Calculated properties

HSE06 ΔSCF on r2SCAN+rVV10 geometries predicts that a Hf atom (in C12H33HfN4; bonded to 4 N, and to 2 O of the surface) of reacted Hf(NEtMe)4 (turned into C12H33HfN4 (with H from the slab, on O)) on OH-terminated amorphous HfO$_{2}$ (6.7 OH nm⁻²) (θ = 0.42 nm⁻²) (remark: not checked against measurements; one small patch, and a learned potential made the glass; other products may be lower; less sure for a transition metal in a compound) has a Hf 4f7/2 binding energy shift relative to Hf bonded to 4 N in gas-phase Hf(NEtMe)4 of -0.41 eV.